At the ωB97M-V//ωB97X-D3(BJ) level, the gas-phase dissociative ionization e⁻ + ZrCl3(hfac) → ZrCl3⁺ + hfac + 2 e⁻ (hfac: hexafluoroacetylacetonato) (remark: not checked against measurements) shows a thermochemical threshold energy at 0 K of 12.95 eV. At the r²SCAN with half a core hole level, an O atom (neighbours Ga at 1.86 Å (which has 5 O), Zn at 2.01 Å (5 O), In at 2.13 Å (6 O)) in amorphous multicomponent oxide with In, Ga and Zn cations in a mole ratio of 3:2:1 (pristine, quenched model 2, 1 eV broadening, energies calibrated against the measured ZnO peak) (remark: such values missed their lab check; a learned potential made the glass) shows an onset of the O K-edge absorption (where the cross-section reaches 0.25 Mb) of 531.56 eV, a centroid of the O K-edge absorption (over 528 to 548 eV) of 538.84 eV, a peak energy of the O K-edge absorption (1st of 2 peaks) of 536.0 eV and a peak energy of the O K-edge absorption (2nd of 2 peaks) of 538.8 eV. At the r²SCAN on r²SCAN+rVV10 geometries level, a Si atom (bonded to 3 H and Si; 2.5 Å above the adsorbate-free surface's top heavy atom) of intact adsorbed Si2H6 on clean β-Si3N4(0001) slab (coverage = 0.67/nm2) (remark: the surface is metastable, as it has a lower form; at best metastable, as a reacted form is lower) shows a Bader charge of Si (ground state) of 2.31 e, a Bader charge of Si (with the core hole, counting its charge) of 0.84 e and an adsorbate's gain of Bader electrons with the core hole (which overstates the charge transfer) of 0.17. According to harmonic transition-state theory on rev-vdW-DF2, the reaction Rh(CH2CHCHCH2)(Cp)* → Rh(CH2CHCCH2)(Cp)* + H* on Rh(111) precovered with 5.7 NH per nm² (1.57 nm² cell) (remark: this method missed its lab check on clean surfaces' barriers; an adsorbate's ring lies on the surface, and has nearly left its metal; an adsorbed state may be short-lived; may be too fast, as any rise to the separated fragments isn't counted) has a log10 of the forward rate constant in s⁻¹ (200 °C) of 1.0, a log10 of the forward rate constant in s⁻¹ (300 °C) of 3.1 and a log10 of the forward rate constant in s⁻¹ (400 °C) of 4.5. According to HSE06 ΔSCF on r²SCAN+rVV10 geometries, a C atom (in a molecule with no bond to the surface; bonded to 3 H and Si; one of 3 alike) of intact adsorbed SiMe3(NMe2) on α-cristobalite SiO2(101) with 4.9 Q³ silanols/nm² (coverage = 0.61/nm2) (remark: not checked against measurements) has a core-level C 1s binding-energy shift (relative to C bonded to 3 H and Si in gaseous SiMe3(NMe2)) of 0.00 eV. According to HSE06 on r²SCAN geometries, an O atom (bonded to 1 Ga and 2 Zn; 3.44 Å from the defect) at an O vacancy (charge 0; the missing O was bonded to 2 In and 1 Zn; nearest metals In at 1.7 Å, In at 1.9 Å, Zn at 2.0 Å, Zn at 2.9 Å and Ga at 3.6 Å) in amorphous In-Ga-Zn oxide (In:Ga:Zn = 2:1:2) (remark: such values missed their lab check; a learned potential made the glass) has a quadrupole coupling C_Q of ¹⁷O of 4.36 MHz. According to HSE, a nearest-neighbor Y_{Zr}–P_{Si} pair in ZrSiO4 (zirconium silicate) (#141) (charge +1, spin 1/2, about Cs symmetry, nucleus: Si with 4 O at 1.59 to 1.69 Å, 1.69 Å from the atom with the most spin) has a net spin on the atom (in its Voronoi cell) of -0.015 electrons, a net s spin on the atom (in its PAW sphere) of -0.003 electrons, a net p spin on the atom (in its PAW sphere) of -0.010 electrons and a net d spin on the atom (in its PAW sphere) of -0.004 electrons. According to rev-vdW-DF2, AlI3 on the Al/Ir-terminated (110) surface of IrAl at an initial CH2CHCH2 coverage of 2.9 nm⁻² (in-plane cell area 1.02 nm²) has a net Bader charge on the adsorbate of 0.18 e, a work function change on adsorption of 1.14 eV and a highest harmonic wavenumber of the adsorbate of 348 cm-1. According to r²SCAN+rVV10, C2H2 on 1 ML H-capped Si(111) (one H atop each top Si) (adsorbed without dissociation, 0.87/nm²) has a shortest nonbonded distance from adsorbate C to surface H of 3.01 Å, a largest change in C-H bond length on adsorption of 0.001 Å and a largest change in C-C bond length on adsorption of 0.000 Å. According to HSE06 ΔSCF on r²SCAN+rVV10 geometries, an F atom (bonded to Ti of the surface; one of 2 alike) of reacted F2 (split into 2 × F (on Ti)) on anatase TiO2(001) hydroxylated to 4.7 terminal OH groups/nm² (coverage = 0.78/nm2) (remark: its lab check passed, but had no case like this; the real surface's full reconstruction is left out; other products may be lower) has a core-level F 1s binding energy (from the vacuum level of the adsorbate-free surface, calibrated to one measured line) of 689.66 eV. According to PBEsol ΔSCF on r²SCAN+rVV10 geometries, a C atom (bonded to 3 H and Al; one of 2 alike) of intact adsorbed AlMe2(OiPr) on bare, unpassivated (10-10) GaN (coverage = 1.01/nm2) (remark: its lab check passed, but had no case like this; at best metastable, as a reacted form is lower) has a core-level C 1s binding energy (from the vacuum level of the adsorbate-free surface, calibrated to one measured line) of 287.86 eV. According to r²SCAN-D4/SMD//B3LYP-D4, the aqueous oxidation of the Ge-Ge bond of Ge(OH)2F-GeH3 (a cluster model of germanium) by HO2⁻ (3 further explicit waters, etchant at 1 mol/L, multistep oxidation) (remark: this method missed its lab check; the change with temperature is unreliable; ωB97M-V's barriers for Ge and SiGe are far above those from measured etch rates) has a log10 of the Eyring rate per bond in s⁻¹ (80 °C, 1 mol/L of etchant) of 8.4. According to rev-vdW-DF2, SiCl3F adsorbed on a Si-terminated ZrSi2(021) slab (axes c < a < b) (remark: this method missed its lab check) has an adsorption energy (negative if bound) of -0.35 eV and a formation energy (against HF(g), SiH4(g), HCl(g) and H2(g)) of -3.99 eV. According to LAK on r²SCAN geometries, a Zn atom (neighbours O at 1.90, 1.95 and 2.01 Å; H at 1.66 Å; nearest metal Zn at 2.81 Å; 1.66 Å from the defect) at an O vacancy holding one H (charge -1; as H on metal; the missing O was bonded to 4 Zn; nearest metals Zn at 1.7 Å, Zn at 2.0 Å, Zn at 2.3 Å, Zn at 2.7 Å and Zn at 3.3 Å) in a-Ga-Zn-O (cation ratio Ga:Zn = 1:2) (remark: such values missed their lab check; a learned potential made the glass; it may ionize in a larger cell; metals trap two of the electrons, and in HSE06 such forms are almost never as stable as charge +1; includes a lasting rearrangement of the glass) has a quadrupole coupling C_Q of ⁶⁷Zn of 17.9 MHz and a field-gradient asymmetry η of 0.47. According to HSE06 ΔSCF on r²SCAN+rVV10 geometries, a C atom (bonded to H and 2 C; one of 5 alike) of intact adsorbed aniline on bare (111) surface of cubic bixbyite In2O3 (coverage = 0.56/nm2) has a core-level C 1s binding energy (from the vacuum level of the adsorbate-free surface, calibrated to one measured line) of 290.41 eV. At the binary-encounter-Bethe (BEB) theory on G0W0 levels//ωB97X-D3(BJ) level, gaseous B(CH2tBu)Cl2 (name: dichloro(neopentyl)borane) (remark: not checked against measurements) shows an electron energy at the peak of the ionization cross section of 72 eV. At the LAK on r²SCAN geometries level, an O atom (bonded to 3 Ga; 2.86 Å from the defect) at an O vacancy holding one H (charge +1; as H on metal; the missing O was bonded to 3 Ga; nearest metals Ga at 1.9 Å, Ga at 2.2 Å, Ga at 2.2 Å, Ga at 3.2 Å and Ga at 3.4 Å) in amorphous Ga2O3 (a-Ga2O3) (remark: such values missed their lab check; a learned potential made the glass) shows a quadrupole coupling C_Q of ¹⁷O of 5.39 MHz. At the PBE0-D3(BJ)/SMD//B3LYP-D4 level, the oxidation of the Ge–H bond in the SiGe cluster model GeH(SiH3)2–H by HO2⁻ in water (3 additional explicit water molecules, 1 M etchant, single-step oxidation) (remark: this method missed its lab check; ωB97M-V's barriers for Ge and SiGe are far above those from measured etch rates) shows a Gibbs energy barrier at 25 °C (largest rise from the reactants or any minimum reached first) of 108.5 kJ/mol and a log10 of the Eyring rate per bond in s⁻¹ (25 °C, 1 mol/L of etchant) of -6.2. At the LAK on r²SCAN geometries level, a Zn atom (bonded to 5 O; 3.45 Å from the defect) at interstitial H (charge -1; as H on metal; nearest metals Zn at 1.7 Å, In at 2.0 Å, Zn at 2.8 Å, In at 3.3 Å and Zn at 3.4 Å) in amorphous In-Ga-Zn oxide (In:Ga:Zn = 1:1:4) (remark: such values missed their lab check; a learned potential made the glass; usually not the lowest form at this charge) shows a quadrupole coupling C_Q of ⁶⁷Zn of -18.6 MHz. At the r²SCAN+rVV10 level, antipolar orthorhombic Pbca ZrO2 (epitaxially strained to the (011) plane of the polar phase at +2% biaxial strain, in its own lowest-energy orientation) (remark: not checked against measurements) shows an energy relative to the polar Pca21 film of -1.5 meV per formula unit. According to ωB97X-D3(BJ), gaseous Hf(SiCl3)(NMe2)3⁻ (doublet, anion of: tris(dimethylamido)(trichlorosilyl)hafnium) has a Hf-Si distance of 2.637 Å, a shortest Hf-N distance (center to ligand) of 2.054 Å, a longest Hf-N distance (center to ligand) of 2.082 Å, a smallest N-Hf-N angle of 106 degrees, a largest N-Hf-N angle of 111 degrees and a smallest N-Hf-Si angle of 104 degrees. At the HSE06 + one-dimensional multiphonon theory level, Y_{Ca} in CaF2 (calcium fluoride) (#225) (M_tot = 1 μ_B at q = 0, M_tot = 0 μ_B at q = -1, metastable state at q = -1) (remark: one charge is never the lowest (negative U); one charge would lose its carrier to a band; such values missed their lab check badly, and real capture can be far faster) shows a direct multiphonon capture cross-section at 300 K (electron capture at charge 0) of 5.8e-20 cm², a direct multiphonon capture cross-section at 150 K (electron capture at charge 0) of 3.4e-24 cm², a direct multiphonon capture cross-section at 450 K (electron capture at charge 0) of 3e-18 cm², a direct multiphonon capture coefficient at 300 K (electron capture at charge 0) of 9.1e-13 cm³/s and an activation energy of the capture cross-section near 300 K (electron capture at charge 0) of 0.30 eV. At the rev-vdW-DF2 level, an ordered monolayer of the thiol C8H18S (R-SH → RS* + ½ H2, R = octyl) on bare Nb(110) (remark: this kind of calculation missed its lab check) shows a packing density with the lowest energy per molecule (out of 3.72, 4.34 and 5.21) of 4.34 molecules/nm². At the PBEsol on HSE06 geometries level, a nearest-neighbor F_{O}–Al_{Si} pair in HfSiO4 (hafnium silicate) (#141) (charge -1, spin 1/2, about Cs symmetry, nucleus: Hf with 7 O at 2.14 to 2.32 Å and 1 F at 2.23 Å, with the most spin) (remark: this charge is never the stable one) shows a net spin on the atom (in its Voronoi cell) of 0.448 electrons.